Within GGA-PBEsol, polar orthorhombic (Pca21) Hf0.5Zr0.5O2 with Y on 6.25% of the cation sites and compensating vacancies on 1.56% of the O sites ((001) film at -3% biaxial strain, one quasi-random Hf15Zr15Y2O63 cell, uniform polarization reversal with oxygen crossing the cation planes, through Pbcm) (remark: not checked against measurements) is found to have an energy barrier for polarization reversal of 113.6 meV per formula unit, an energy of the switched state relative to the initial state, with the dopant sites unchanged of 2.2 meV per formula unit and a half the switched polarization along c of 65.8 μC/cm2.
gaseous BEtCl2 was studied in PBE0-D3(BJ), where its molecular dipole moment equals 1.52 D, its energy of the highest occupied molecular orbital equals -8.89 eV, its calculated HOMO-LUMO separation equals 7.64 eV, its ZPE equals 188.7 kJ/mol, its entropy at 298 K and standard pressure equals 339 J/(mol K) and its calculated harmonic wavenumber of the strongest IR absorption band equals 917 cm^-1.
A Cl atom (bonded to Mo, and to 2 Ru of the surface; one of 2 alike) of intact adsorbed MoCl5 on Ru(0001) (clean surface) (coverage 0.99 per nm²) was studied in r2SCAN ΔSCF on r2SCAN+rVV10 geometries (remark: its lab check passed, but had no case like this), where its Cl 2p3/2 XPS peak position on a Fermi-referenced binding-energy scale calibrated with one measured line equals 198.81 eV.
Within r2SCAN+rVV10, an unsupported (112) nanosheet comprising 8 cationic layers of t-ZrO<sub>2</sub> (P42/nmc) (indexed on a 3.6 × 3.6 × 5.2 Å cell, 1×2 cell, bare) (remark: not checked against measurements; it may have no barrier to the lower form; only metastable) is found to have a tensile (+) or compressive (−) surface stress along the cell's 5.08 Å axis of -3.10 N/m, a surface stress f<sub>⊥</sub> (perpendicular to the 5.08 Å cell edge, positive for tension) of 4.24 N/m and an absolute shear surface stress along the 5.08 Å lattice vector of 0.29 N/m.
monoclinic (P21/c) HfO2 (clamped to the polar phase's (101) plane at +2% biaxial strain, in its own lowest orientation) was studied in r2SCAN+rVV10, where its crystallographic density equals 10.791 g/cm3 and its effective frequency of the polar lattice vibrations equals 354 cm^-1.
Within DFT-LDA, defective CaTiO<sub>3</sub> in the perovskite structure with 1 O vacancy and 2 Ti-site Ga per 8 f.u. (lowest arrangement found, stress-free, space group Pm, pseudocubic axes a ≤ b ≤ c) (remark: not checked against measurements) is found to have an a of 3.757 Å, a length of lattice vector b of 3.766 Å, a c of 3.770 Å, a V/f.u. of 53.34 Å³, a ⟨B–X–B⟩ angle (B = octahedral cation, X = bridging anion) of 152.8 degrees and a maximum lattice angle deviation from 90° of 1.1 degrees.
the reaction MoOCl4* + Al* → MoOCl3* + AlCl* on Mo(110) was studied in harmonic transition-state theory on optB88-vdW//rev-vdW-DF2 (remark: the same calculation in rev-vdW-DF2 missed its lab check on barriers; the barrier may be too low, as DFT didn't follow the whole path; no saddle was found on the path), where its base-10 logarithm of the per-site forward rate constant in s⁻¹ at 200 °C and unit coverages equals 13.0, its base-10 logarithm of the per-site forward rate constant in s⁻¹ at 300 °C and unit coverages equals 13.1, its base-10 logarithm of the per-site forward rate constant in s⁻¹ at 400 °C and unit coverages equals 13.1 and its log10 k<sub>b</sub> (s⁻¹ per site, unit coverages) at 300 °C equals 5.9.
Within transition-state theory on HSE06-D3(BJ)//r2SCAN+rVV10, the reaction O-H* + Hf(NMe2)4 → O-Hf(NMe2)3* + HNMe2 (Hf(NMe2)4 = tetrakis(dimethylamido)hafnium) at a full inhibitor layer of butanoic acid (bound by nPrCOOH + OH* → C4H7O2* + H2O; 3.4 per nm²), less one molecule per cell, on a-SiO<sub>2</sub> slab with 4.1 surface OH per nm² (1.45 nm² cell, gas at 10 Pa) (remark: not checked against measurements; from a constrained structure, not a true saddle; one patch of a glass that a learned potential made; the slab has a lower form; the true top may be higher; with estimated vibrations) is found to have a log₁₀ of the net reaction rate per surface site (s⁻¹) at 150 °C, side reactions ignored of 1.7, a log₁₀ of the net reaction rate per surface site (s⁻¹) at 250 °C, side reactions ignored of 0.3 and a log₁₀ of the net reaction rate per surface site (s⁻¹) at 350 °C, side reactions ignored of -0.5.
Cl_i in a-In-Ga-Zn-O (In:Ga:Zn = 2:3:1) (at a site where it rests at charge -1 as a chloride ion, with Cl bonded to Zn at 2.30 Å, Zn at 2.41 Å, Ga at 2.58 Å, Fermi level at the conduction band minimum, against ½Cl2) was studied in DD-PBE0 (remark: a learned potential made the glass; not checked against measurements; one site in one model), where its E<sub>f</sub> (q = -1) equals -0.19 eV.
Within DD-r2SCAN, a pair made of an Al atom occupying a Hf lattice site and a F atom occupying an O lattice site in monoclinic ordered Hf<sub>0.5</sub>Zr<sub>0.5</sub>O<sub>2</sub> in Pc, monoclinic (an ordered alloy, in its lowest form at each charge) (remark: not checked against measurements) is found to have a relaxation volume of the defect with charge 0 of -2.0 Å³, a rate of change of formation energy with (001) in-plane biaxial tensile strain at charge 0 of 46 meV/% and a strain derivative of the defect formation energy under uniaxial tension along [100], charge state 0 of -23 meV/%.
Within HSE, a pair made of a C vacancy and a C vacancy in 4H-SiC (4H polytype, charge -1, spin 1/2, on the quasi-cubic site of C and the quasi-cubic site of C, about C1 symmetry, nucleus: C with 4 Si at 1.88 to 1.90 Å, 1.88 Å from the atom with the most spin) is found to have a smallest-magnitude principal value of the ¹³C hyperfine tensor of 14.1 MHz, a middle principal component of the carbon-13 HFC tensor (ordered by magnitude) of 14.8 MHz, a ¹³C hyperfine tensor eigenvalue with the largest absolute value of 25.0 MHz and a core contribution to A<sub>iso</sub>(¹³C) of -2.80 MHz.
an isolated system of one neutral helium atom and one neutral strontium atom (lowest electronic state found, relative to the separate atoms) was studied in scalar-relativistic LDA (remark: not checked against measurements), where its interatomic potential at 1.3 Å equals 8.294 eV, its interatomic potential at 1.4 Å equals 5.765 eV, its interatomic potential at 1.5 Å equals 4.009 eV, its interatomic potential at 1.6 Å equals 2.802 eV, its interatomic potential at 1.8 Å equals 1.427 eV and its interatomic potential at 2 Å equals 0.802 eV.
Within ωB97M-V/SMD//B3LYP-D4, Si-H bond breaking by aqueous OH⁻ etchant on silicon (SiH<sub>2</sub>(SiH<sub>3</sub>)-H cluster model) (3 further explicit waters, etchant at 1 mol/L, associative path) (remark: this method missed its lab check; the change with temperature is unreliable) is found to have a largest free energy barrier at 80 °C measured from the reactants or any preceding minimum of 74.6 kJ/mol and a per-bond log10 TST rate (rate in s⁻¹) for 1 M etchant at T = 80 °C of 1.8.
A P atom occupying a N lattice site in β-Si<sub>3</sub>N<sub>4</sub> in P6<sub>3</sub>/m, hexagonal (charge 0, on the N site with 3 Si at 1.73 to 1.74 Å) was studied in r²SCAN (remark: such values missed their lab check; the frozen core may make Si's shifts 10 to 20% too large), where its silicon 2p initial-state chemical shift in binding energy, referenced to the perfect lattice and averaged over the 2 atoms in the lower-valued of 2 distinct sets lying 2.1 Å from the centre of the defect equals -0.41 eV, its initial-state ΔE<sub>B</sub>(Si 2p) w.r.t. perfect crystal (one atom at r = 2.1 Å from defect center, higher-valued of 2 site types at this r) equals -0.20 eV, its initial-state Si 2p core-level shift ΔE<sub>B</sub> with respect to the perfect crystal for the atom at 3.0 Å from the defect centre equals 0.14 eV, its mean initial-state Si 2p binding energy shift of 2 atoms at 3.4 Å from the defect centre, relative to the pristine crystal equals 0.10 eV and its mean initial-state Si 2p binding energy shift of 2 atoms at 4.2 Å from the defect centre, relative to the pristine crystal equals -0.16 eV.
Within rev-vdW-DF2, the surface reaction MoO(NH)Cl<sub>2</sub>(ads) → Mo(NH)Cl<sub>2</sub>(ads) + O(ads) on the Mo/N-terminated (001) plane of β-Mo<sub>2</sub>N (remark: the program warned about an electronic state) is found to have a Mo–O distance in the transition state, breaking bond of 3.56 Å, an abs(ν<sub>imag</sub>) at the TS, rigid slab of 115 cm^-1, a net atomic Bader charges summed over the adsorbate in the transition state of -1.76 e and a ZPE difference between transition state and initial state of -0.04 eV.
Within r2SCAN+rVV10 on r2SCAN geometries, (10-10) cleavage with Sc replacing Al atoms at the fracture plane in hexagonal AlN in P6<sub>3</sub>mc, hexagonal (wurtzite structure, 1.62 Sc per nm² or 1 per 4 primitive cells of the plane, neutral cell, cut between atomic planes 1.79 Å apart, with Al and N outermost on both sides) (remark: not checked against measurements; may depend on the slab's thickness) is found to have a segregation energy per Sc atom from the bulk to the relaxed fracture surface (negative for an embrittler) of -1.07 eV, a relative change in relaxed cleavage energy compared with the pristine crystal of -5.3 % and a relaxed cleavage energy (sum over both faces) of 4.96 J/m2.
Within transition-state theory on rev-vdW-DF2//r2SCAN+rVV10 (no better than guessing on published processes), the initial uptake of bis(acetylacetonato)dioxomolybdenum after the inhibitor aniline (100 Pa; a full layer wherever it stays) on Mo(110) (bare) against a-Si<sub>3</sub>N<sub>4</sub> terminated by NH<sub>2</sub> at 4.3 per nm² and NH at 4.3 per nm² (precursor at 10 Pa) (remark: this method missed its lab check on sticking probabilities; first steps on ideal surfaces, not a film's selectivity; one patch of a glass that a learned potential made; the limits are for a further step that takes 1 s or no time; the slab has a lower form; this approach missed its lab check on selectivity; uptake on Mo(110) is rough; uptake on Si3N4 may be too low) is found to have a lower limit of log10 of the uptake-rate ratio Mo(110)/Si<sub>3</sub>N<sub>4</sub> at 350 °C of -6.2 and a log10(uptake rate on Mo(110) / uptake rate on Si<sub>3</sub>N<sub>4</sub>) at 350 °C, upper limit of -4.9.
Within r²SCAN, a random bcc W0.917Re0.083 alloy is found to have a lattice constant a of 3.163 Å, a mean Re-Re bond distance of 2.776 Å, an average rhenium-tungsten bond length of 2.735 Å and a mean W-W bond distance of 2.739 Å.
A Hf interstitial defect in Si (charge +2, spin 1, about C3v symmetry, nucleus: Si with 4 Si at 2.33 to 2.36 Å, 4.85 Å from the atom with the most spin, mean of 3 alike) was studied in DD-PBE0 on HSE06 geometries (remark: the ground state is unsure; the isotropic part lacks core polarization), where its ²⁹Si a<sub>iso</sub> equals -9.79 MHz and its anisotropic ²⁹Si hyperfine constant b (A∥ = a + 2b) equals -0.61 MHz.
Within LAK + Boltzmann transport with a constant mean free path, tetragonal Cr<sub>5</sub>B<sub>3</sub> in I4/mcm, tetragonal (r2SCAN structure) (remark: not checked against measurements) is found to have a transverse ordinary magnetoresistance Δρ/ρ<sub>0</sub> (three-axis mean, B × mean free path = 100 T·nm) of 4.2 %, a transverse ordinary magnetoresistance Δρ/ρ<sub>0</sub> (three-axis mean, B × mean free path = 1000 T·nm) of 67 %, an orbital Δρ<sub>∥</sub>/ρ<sub>0</sub> averaged over three axes at Bℓ = 100 T·nm of 2.1 % and an orbital Δρ<sub>∥</sub>/ρ<sub>0</sub> averaged over three axes at Bℓ = 1000 T·nm of 26 %.
An O atom (neighbours Zn at 1.90 Å (which has 3 O), Zn at 2.00 Å (4 O), In at 2.17 Å (5 O); 2.03 Å from the defect) at an O vacancy (charge +2; the missing O was bonded to 1 In and 3 Zn; nearest metals Zn at 2.2 Å, In at 2.2 Å, Zn at 2.4 Å, Zn at 2.5 Å and Zn at 3.3 Å) in amorphous InGaZnO4 (1 eV broadening, energy scale calibrated to ZnO's measured peak) was studied in LAK with a full core hole on r2SCAN geometries (remark: such values missed their lab check; a learned potential made the glass), where its O K-edge XANES onset energy at σ = 0.25 Mb equals 531.54 eV, its O K-edge XAS intensity-weighted average energy (IWAE, 528–548 eV) equals 537.91 eV, its O K-edge XAS peak position (1st of 3 peaks) equals 533.4 eV, its O K-edge absorption peak energy (2nd of 3 peaks) equals 537.5 eV and its E<sub>peak</sub> (O K-edge absorption, peak 3 of 3) equals 542.3 eV.
e + AlH(PH<sub>3</sub>) → PH<sub>3</sub> + AlH+ + 2e (dissociative ionization, gas phase) was studied in ωB97M-V//ωB97X-D3(BJ) (remark: not checked against measurements), where its 0 K thermochemical limit for the reaction equals 8.39 eV.
An O atom (bonded to 3 Al at 1.76 to 1.80 Å; 1.9 Å into the amorphous Al2O3 from the interface) in a stack of Al<sub>2</sub>O<sub>3</sub> on InGaZn<sub>4</sub>O<sub>7</sub> (both amorphous) was studied in PBEsol ΔSCF on HSE06 geometries (remark: atoms' shifts narrowly missed their lab check; one small model of the interface; includes this model's interface dipole), where its O 1s core-level shift with respect to the mean binding energy in the a-InGaZn<sub>4</sub>O<sub>7</sub> interior equals 1.27 eV, its initial-state O 1s core-level shift with respect to the average line position inside the a-InGaZn<sub>4</sub>O<sub>7</sub> equals -0.27 eV and its electronic relaxation contribution to the O 1s BE shift from the average over interior oxygen atoms of the amorphous InGaZn<sub>4</sub>O<sub>7</sub> equals 1.54 eV.
Within RPBE on r2SCAN geometries, [001](100) slip in cubic AlIr in Pm-3m, cubic (remark: not checked against measurements) is found to have an unstable stacking energy, atoms relaxed only perpendicular to the fault plane of 1285 mJ/m².